Simulation summary

Mg$_{3}$ZnS$_{2}$O$_{2}$ (Cmmm) / BLYP+D3 / heat of formation: -1.81 eV/atom
ThB12 (Fm-3m), (001) surface, 7.6 Å film / rVV10 / work function φ: 5.08 eV
Nb2CSn MAX phase (P63/mmc), Cl substituting for C, 1 in 8 / PBEsol / substitutional energy: 3.15 eV
SiGe$_{5}$N$_{8}$ (I-4) / PBEsol (remark: doubtful) / direction-averaged hole mass m$_{h}$ (harmonic mean): 1.488 m_0
tantalum sulfide Ta$_{2}$S$_{5}$ (Pmmn), Ta-site W (W$_{Ta}$), 1 of 8 replaced / PBEsol (remark: doubtful) / unit-cell edge length a: 4.584 Å / lattice parameter b: 14.27 Å / c-axis lattice parameter: 5.627 Å / relative change in volume per atom: -1.122 %
rock-salt SrS(110) surface, t$_{film}$ = 10.7 Å / PBE / specific surface energy: 0.83 J/m2
copper scandium selenide CuScSe$_{2}$ (I-42d), (110) slab, t$_{film}$ = 8.0 Å / PBE / calculated minimum direct band gap: 0.985 eV
gallium aluminum arsenide Ga$_{3}$AlAs$_{4}$ (Amm2), neutral Ga interstitial (Ga$_{i}$), 32-atom host supercell / PBEsol / max. displacement of host atoms: 0.209 Å
VNbCN (P3m1) / PBE / DOS near E$_{F}$ (about ±0.2 eV): 0.645 states/eV per atom / Fermi-surface average of v$_{F}$: 2.823 10⁵ m/s
indium gallium aluminum nitride In$_{2}$GaAlN$_{4}$ (P3m1), (11-20) slab, t$_{film}$ = 8.4 Å / PBE / electron affinity: 4.52 eV
hcp Y(11-20) surface, t$_{film}$ = 7.2 Å / PBEsol / work function φ: 2.99 eV; vs measured: Y (P63/mmc): work function = 3.23 eV
nickel platinum silicide NiPtSi (P-62m) / r²SCAN (remark: doubtful: it includes the strain energy of another functional's geometry) / formation energy referenced to the P-62m phases of Pt$_{2}$Si and Ni$_{2}$Si: 20.61 meV per atom
trigonal Te(0001) surface (P3$_{2}$21), t$_{film}$ = 7.9 Å / PBEsol / mean nearest-neighbour distance: 2.947 Å / distance between the top and bottom atomic planes of the slab: 5.571 Å / minimum nearest-neighbour distance: 2.947 Å
SnGeSi$_{2}$O$_{8}$ (P1) / PBE (remark: doubtful) / direction-averaged hole mass m$_{h}$ (harmonic mean): 4.746 m_0
PtNiGeSi(100) surface (Pmn2$_{1}$), t$_{film}$ = 3.5 Å / PBEsol / work function φ: 4.86 eV
MgY intermetallic (P-6m2) / r²SCAN / DOS near E$_{F}$ (about ±0.4 eV): 1.087 states/eV per atom
lonsdaleite (C) (P6$_{3}$/mmc), (10-10) slab, slab thickness 6.5 Å, H-passivated / HSEsol / electron affinity: 0.79 eV
palladium nickel phosphide PdNiP (P31m) / PBEsol / DOS near E$_{F}$ (about ±0.4 eV): 0.543 states/eV per atom
tantalum tungsten silicide Ta$_{2}$WSi$_{6}$ (C222), (001) slab, t$_{film}$ = 6.5 Å / AM05 / DOS near E$_{F}$ (about ±0.2 eV): 0.772 states/eV per atom
CdMnTe2 (Pmn21), (100) surface, 6.9 Å film / PBE (remark: not the ground state) / electron affinity: 4.29 eV
RuCu$_{4}$Al$_{10}$ intermetallic (R-3m), Al-site Cd (Cd$_{Al}$) (site 5 of 5), 3.33% Cd doping / PBEsol / DOS near E$_{F}$ (about ±0.4 eV): 0.347 states/eV per atom
iron antimonide FeSb$_{2}$, film with its surfaces parallel to the (001) planes, slab thickness of about 8 Å / PBE / magnetization M: 0.55 μB per atom
tantalum oxide Ta$_{2}$O$_{5}$ (Cmmm), (010) slab, t$_{film}$ = 19.7 Å / PBE / ionization energy: 5.60 eV
GaAl5P3As3 (P3m1), O substituting for P (site 1 of 3), 1 in 9 / B3LYP (remark: doubtful) / net spin magnetization integrated over the cell: 0.500 μB / maximum spin magnetic moment on a single atom: 0.075 μB